Calculated properties

DFT (LDA) gives Y2MnS4 (Fd-3m) (+3% uniaxial strain along [001]) a magnetization M of 0.7 μ_B/atom.

PET-OMAD-S (machine-learned potential) gives Mo4W5 (P-3m1) (cell parameters taken from Ta4W5) a G_VRH of 91.37 GPa, an aggregate Young's modulus Y (VRH) of 241.6 GPa, an elastic stiffness c11 of 345.7 GPa, an elastic stiffness c12 of 163.5 GPa, an elastic stiffness c13 of 171.6 GPa and an elastic stiffness c33 of 332.8 GPa.